Calculations on the gas-phase reaction SiCl3(NMe2) → SiHCl3 + MeN=CH2 with transition-state theory on CCSD(T)//PBE0-D3(BJ) (remark: not checked against measurements) yield a log10 of the first-order rate coefficient at the high-pressure limit, in s⁻¹, at 200 °C of -22.8, a log10 of the first-order rate coefficient at the high-pressure limit, in s⁻¹, at 300 °C of -16.6 and a log10 of the first-order rate coefficient at the high-pressure limit, in s⁻¹, at 400 °C of -12.2.
Calculations on the gas-phase reaction Al(tBu)3 → AlH(tBu)2 + Me2C=CH2 with transition-state theory on ωB97M(2)//PBE0-D3(BJ) (remark: not checked against measurements) yield a log10 of the first-order rate coefficient at the high-pressure limit, in s⁻¹, at 200 °C of -1.6, a log10 of the first-order rate coefficient at the high-pressure limit, in s⁻¹, at 300 °C of 1.0 and a log10 of the first-order rate coefficient at the high-pressure limit, in s⁻¹, at 400 °C of 2.8.
Calculations on the gas-phase reaction BH2(NHMe) → BH3 + HN=CH2 with transition-state theory on PBE0-D3(BJ) (remark: not checked against measurements; the saddle lies below the separated products) yield a log10 of the first-order rate coefficient at the high-pressure limit, in s⁻¹, at 200 °C of -13.6, a log10 of the first-order rate coefficient at the high-pressure limit, in s⁻¹, at 300 °C of -8.3 and a log10 of the first-order rate coefficient at the high-pressure limit, in s⁻¹, at 400 °C of -5.1.
With transition-state theory on PBE0-D3(BJ), we obtain for the gas-phase reaction Hf(NEt2)4 → Hf(NHEt)(NEt2)3 + C2H4 (remark: not checked against measurements) a log10 of the first-order rate coefficient at the high-pressure limit, in s⁻¹, at 200 °C of -16.2, a log10 of the first-order rate coefficient at the high-pressure limit, in s⁻¹, at 300 °C of -11.1 and a log10 of the first-order rate coefficient at the high-pressure limit, in s⁻¹, at 400 °C of -7.5.
Calculations on the gas-phase reaction ZnMe(NHEt) → ZnHMe + HN=CHMe with transition-state theory on r2SCAN-D4//PBE0-D3(BJ) (remark: not checked against measurements) yield a log10 of the first-order rate coefficient at the high-pressure limit, in s⁻¹, at 200 °C of -4.0, a log10 of the first-order rate coefficient at the high-pressure limit, in s⁻¹, at 300 °C of -1.0 and a log10 of the first-order rate coefficient at the high-pressure limit, in s⁻¹, at 400 °C of 1.2.
With transition-state theory on PBE0-D3(BJ), we obtain for the gas-phase reaction Pb(NMe2)2 → PbH(NMe2) + MeN=CH2 (remark: not checked against measurements) a log10 of the first-order rate coefficient at the high-pressure limit, in s⁻¹, at 200 °C of -0.6, a log10 of the first-order rate coefficient at the high-pressure limit, in s⁻¹, at 300 °C of 1.8 and a log10 of the first-order rate coefficient at the high-pressure limit, in s⁻¹, at 400 °C of 3.6.
With transition-state theory on CCSD(T)//PBE0-D3(BJ), we obtain for the gas-phase reaction Ta(nPr)F4 → TaHF4 + propene (remark: not checked against measurements; the saddle lies below the separated products) a log10 of the first-order rate coefficient at the high-pressure limit, in s⁻¹, at 200 °C of -1.7, a log10 of the first-order rate coefficient at the high-pressure limit, in s⁻¹, at 300 °C of 0.8 and a log10 of the first-order rate coefficient at the high-pressure limit, in s⁻¹, at 400 °C of 2.6.
Calculations on the gas-phase reaction Nb(NEtMe)5 → Nb(NHMe)(NEtMe)4 + C2H4 with transition-state theory on ωB97M(2)//PBE0-D3(BJ) (remark: not checked against measurements) yield a log10 of the first-order rate coefficient at the high-pressure limit, in s⁻¹, at 200 °C of -18.7, a log10 of the first-order rate coefficient at the high-pressure limit, in s⁻¹, at 300 °C of -13.1 and a log10 of the first-order rate coefficient at the high-pressure limit, in s⁻¹, at 400 °C of -9.0.
Calculations on the gas-phase reaction GeCl3(NHiPr) → GeHCl3 + HN=CMe2 with transition-state theory on ωB97M(2)//PBE0-D3(BJ) (remark: not checked against measurements) yield a log10 of the first-order rate coefficient at the high-pressure limit, in s⁻¹, at 200 °C of -17.3, a log10 of the first-order rate coefficient at the high-pressure limit, in s⁻¹, at 300 °C of -12.0 and a log10 of the first-order rate coefficient at the high-pressure limit, in s⁻¹, at 400 °C of -8.2.
Calculations on the gas-phase reaction Pb(OiPr)2 → PbH(OiPr) + Me2CO with transition-state theory on ωB97M-V//PBE0-D3(BJ) (remark: not checked against measurements; the saddle lies below the separated products) yield a log10 of the first-order rate coefficient at the high-pressure limit, in s⁻¹, at 200 °C of 2.2, a log10 of the first-order rate coefficient at the high-pressure limit, in s⁻¹, at 300 °C of 4.2 and a log10 of the first-order rate coefficient at the high-pressure limit, in s⁻¹, at 400 °C of 5.6.
Calculations on the gas-phase reaction Y(OMe)3 → YH(OMe)2 + HCHO with transition-state theory on ωB97M(2)//PBE0-D3(BJ) (remark: not checked against measurements; the saddle lies below the separated products) yield a log10 of the first-order rate coefficient at the high-pressure limit, in s⁻¹, at 200 °C of -11.2, a log10 of the first-order rate coefficient at the high-pressure limit, in s⁻¹, at 300 °C of -6.1 and a log10 of the first-order rate coefficient at the high-pressure limit, in s⁻¹, at 400 °C of -2.5.
Calculations on the gas-phase reaction TiCp2(OiPr)2 → TiCp2H(OiPr) + Me2CO with transition-state theory on r2SCAN-D4//PBE0-D3(BJ) (remark: not checked against measurements) yield a log10 of the first-order rate coefficient at the high-pressure limit, in s⁻¹, at 200 °C of -8.4, a log10 of the first-order rate coefficient at the high-pressure limit, in s⁻¹, at 300 °C of -4.7 and a log10 of the first-order rate coefficient at the high-pressure limit, in s⁻¹, at 400 °C of -2.0.
Calculations on the gas-phase reaction Hf(NHiPr)(NMe2)3 → Hf(NH2)(NMe2)3 + propene with transition-state theory on PBE0-D3(BJ) (remark: not checked against measurements) yield a log10 of the first-order rate coefficient at the high-pressure limit, in s⁻¹, at 200 °C of -17.8, a log10 of the first-order rate coefficient at the high-pressure limit, in s⁻¹, at 300 °C of -12.4 and a log10 of the first-order rate coefficient at the high-pressure limit, in s⁻¹, at 400 °C of -8.6.
With transition-state theory on r2SCAN-D4//PBE0-D3(BJ), we obtain for the gas-phase reaction TaF4(NEtMe) → TaHF4 + MeN=CHMe (remark: not checked against measurements; the saddle lies below the separated products) a log10 of the first-order rate coefficient at the high-pressure limit, in s⁻¹, at 200 °C of -5.2, a log10 of the first-order rate coefficient at the high-pressure limit, in s⁻¹, at 300 °C of -2.0 and a log10 of the first-order rate coefficient at the high-pressure limit, in s⁻¹, at 400 °C of 0.3.
Calculations on the gas-phase reaction Ti(OMe)3(OEt) → TiH(OMe)3 + MeCHO with transition-state theory on CCSD(T)//PBE0-D3(BJ) (remark: not checked against measurements; the saddle lies below the separated products) yield a log10 of the first-order rate coefficient at the high-pressure limit, in s⁻¹, at 200 °C of -10.1, a log10 of the first-order rate coefficient at the high-pressure limit, in s⁻¹, at 300 °C of -6.0 and a log10 of the first-order rate coefficient at the high-pressure limit, in s⁻¹, at 400 °C of -3.0.
With transition-state theory on ωB97M(2)//PBE0-D3(BJ), we obtain for the gas-phase reaction TiCp2(OiPr)2 → TiCp2(OH)(OiPr) + propene (remark: not checked against measurements) a log10 of the first-order rate coefficient at the high-pressure limit, in s⁻¹, at 200 °C of -14.8, a log10 of the first-order rate coefficient at the high-pressure limit, in s⁻¹, at 300 °C of -9.8 and a log10 of the first-order rate coefficient at the high-pressure limit, in s⁻¹, at 400 °C of -6.3.
With transition-state theory on ωB97M(2)//PBE0-D3(BJ), we obtain for the gas-phase reaction B(NEtMe)3 → B(NHMe)(NEtMe)2 + C2H4 (remark: not checked against measurements) a log10 of the first-order rate coefficient at the high-pressure limit, in s⁻¹, at 200 °C of -18.8, a log10 of the first-order rate coefficient at the high-pressure limit, in s⁻¹, at 300 °C of -13.1 and a log10 of the first-order rate coefficient at the high-pressure limit, in s⁻¹, at 400 °C of -9.1.
Calculations on the gas-phase reaction AlH2(SH) → AlH + H2S with transition-state theory on ωB97M(2)//PBE0-D3(BJ) (remark: not checked against measurements) yield a log10 of the first-order rate coefficient at the high-pressure limit, in s⁻¹, at 200 °C of -18.6, a log10 of the first-order rate coefficient at the high-pressure limit, in s⁻¹, at 300 °C of -13.0 and a log10 of the first-order rate coefficient at the high-pressure limit, in s⁻¹, at 400 °C of -9.0.
With transition-state theory on ωB97M(2)//PBE0-D3(BJ), we obtain for the gas-phase reaction PH2(SMe) → PH + MeSH (remark: not checked against measurements; the saddle lies below the separated products; the products need a change of spin) a log10 of the first-order rate coefficient at the high-pressure limit, in s⁻¹, at 200 °C of -11.7, a log10 of the first-order rate coefficient at the high-pressure limit, in s⁻¹, at 300 °C of -7.2 and a log10 of the first-order rate coefficient at the high-pressure limit, in s⁻¹, at 400 °C of -4.1.
With transition-state theory on PBE0-D3(BJ), we obtain for the gas-phase reaction AsH2(OEt) → AsH + EtOH (remark: not checked against measurements; the products need a change of spin) a log10 of the first-order rate coefficient at the high-pressure limit, in s⁻¹, at 200 °C of -9.3, a log10 of the first-order rate coefficient at the high-pressure limit, in s⁻¹, at 300 °C of -5.3 and a log10 of the first-order rate coefficient at the high-pressure limit, in s⁻¹, at 400 °C of -2.5.
With transition-state theory on ωB97M-V//PBE0-D3(BJ), we obtain for the gas-phase reaction Pb(OEt)2 → Pb(OH)(OEt) + C2H4 (remark: not checked against measurements) a log10 of the first-order rate coefficient at the high-pressure limit, in s⁻¹, at 200 °C of -14.5, a log10 of the first-order rate coefficient at the high-pressure limit, in s⁻¹, at 300 °C of -9.5 and a log10 of the first-order rate coefficient at the high-pressure limit, in s⁻¹, at 400 °C of -6.0.
Calculations on the gas-phase reaction ZrCl3(NHiPr) → ZrCl3(NH2) + propene with transition-state theory on ωB97M-V//PBE0-D3(BJ) (remark: not checked against measurements) yield a log10 of the first-order rate coefficient at the high-pressure limit, in s⁻¹, at 200 °C of -17.7, a log10 of the first-order rate coefficient at the high-pressure limit, in s⁻¹, at 300 °C of -12.1 and a log10 of the first-order rate coefficient at the high-pressure limit, in s⁻¹, at 400 °C of -8.2.
Calculations on the gas-phase reaction Ti(OiPr)4 → TiH(OiPr)3 + Me2CO with transition-state theory on ωB97M-V//PBE0-D3(BJ) (remark: not checked against measurements; the saddle lies below the separated products) yield a log10 of the first-order rate coefficient at the high-pressure limit, in s⁻¹, at 200 °C of -7.2, a log10 of the first-order rate coefficient at the high-pressure limit, in s⁻¹, at 300 °C of -3.5 and a log10 of the first-order rate coefficient at the high-pressure limit, in s⁻¹, at 400 °C of -0.9.
With transition-state theory on ωB97M(2)//PBE0-D3(BJ), we obtain for the gas-phase reaction AsH2(NiPr2) → AsH3 + iPrN=CMe2 (remark: not checked against measurements) a log10 of the first-order rate coefficient at the high-pressure limit, in s⁻¹, at 200 °C of -15.2, a log10 of the first-order rate coefficient at the high-pressure limit, in s⁻¹, at 300 °C of -10.2 and a log10 of the first-order rate coefficient at the high-pressure limit, in s⁻¹, at 400 °C of -6.6.
Calculations on the gas-phase reaction InH2(NEtMe) → InH3 + MeN=CHMe with transition-state theory on ωB97M(2)//PBE0-D3(BJ) (remark: not checked against measurements) yield a log10 of the first-order rate coefficient at the high-pressure limit, in s⁻¹, at 200 °C of -1.5, a log10 of the first-order rate coefficient at the high-pressure limit, in s⁻¹, at 300 °C of 1.1 and a log10 of the first-order rate coefficient at the high-pressure limit, in s⁻¹, at 400 °C of 2.9.
With transition-state theory on CCSD(T)//PBE0-D3(BJ), we obtain for the gas-phase reaction Sn(NEtMe)2 → SnH(NEtMe) + MeN=CHMe (remark: not checked against measurements) a log10 of the first-order rate coefficient at the high-pressure limit, in s⁻¹, at 200 °C of -1.6, a log10 of the first-order rate coefficient at the high-pressure limit, in s⁻¹, at 300 °C of 1.1 and a log10 of the first-order rate coefficient at the high-pressure limit, in s⁻¹, at 400 °C of 2.9.
With transition-state theory on CCSD(T)//PBE0-D3(BJ), we obtain for the gas-phase reaction AlH2(OiPr) → AlH + iPrOH (remark: not checked against measurements) a log10 of the first-order rate coefficient at the high-pressure limit, in s⁻¹, at 200 °C of -19.3, a log10 of the first-order rate coefficient at the high-pressure limit, in s⁻¹, at 300 °C of -13.5 and a log10 of the first-order rate coefficient at the high-pressure limit, in s⁻¹, at 400 °C of -9.5.
With transition-state theory on ωB97M-V//PBE0-D3(BJ), we obtain for the gas-phase reaction GaH2(OMe) → GaH + MeOH (remark: not checked against measurements) a log10 of the first-order rate coefficient at the high-pressure limit, in s⁻¹, at 200 °C of -12.3, a log10 of the first-order rate coefficient at the high-pressure limit, in s⁻¹, at 300 °C of -7.7 and a log10 of the first-order rate coefficient at the high-pressure limit, in s⁻¹, at 400 °C of -4.5.
Calculations on the gas-phase reaction GeH3(NHMe) → GeH2 + MeNH2 with transition-state theory on ωB97M-V//PBE0-D3(BJ) (remark: not checked against measurements) yield a log10 of the first-order rate coefficient at the high-pressure limit, in s⁻¹, at 200 °C of -12.2, a log10 of the first-order rate coefficient at the high-pressure limit, in s⁻¹, at 300 °C of -7.7 and a log10 of the first-order rate coefficient at the high-pressure limit, in s⁻¹, at 400 °C of -4.6.
With transition-state theory on CCSD(T)//PBE0-D3(BJ), we obtain for the gas-phase reaction SbH2(NEt2) → SbH3 + EtN=CHMe (remark: not checked against measurements) a log10 of the first-order rate coefficient at the high-pressure limit, in s⁻¹, at 200 °C of -16.1, a log10 of the first-order rate coefficient at the high-pressure limit, in s⁻¹, at 300 °C of -10.9 and a log10 of the first-order rate coefficient at the high-pressure limit, in s⁻¹, at 400 °C of -7.3.
Calculations on the gas-phase reaction Ti(MeCp)(OiPr)3 → Ti(MeCp)H(OiPr)2 + Me2CO with transition-state theory on PBE0-D3(BJ) (remark: not checked against measurements) yield a log10 of the first-order rate coefficient at the high-pressure limit, in s⁻¹, at 200 °C of -10.2, a log10 of the first-order rate coefficient at the high-pressure limit, in s⁻¹, at 300 °C of -6.1 and a log10 of the first-order rate coefficient at the high-pressure limit, in s⁻¹, at 400 °C of -3.2.
Calculations on the gas-phase reaction Li(OEt) → Li(OH) + C2H4 with transition-state theory on ωB97M(2)//PBE0-D3(BJ) (remark: not checked against measurements) yield a log10 of the first-order rate coefficient at the high-pressure limit, in s⁻¹, at 200 °C of -13.7, a log10 of the first-order rate coefficient at the high-pressure limit, in s⁻¹, at 300 °C of -8.9 and a log10 of the first-order rate coefficient at the high-pressure limit, in s⁻¹, at 400 °C of -5.6.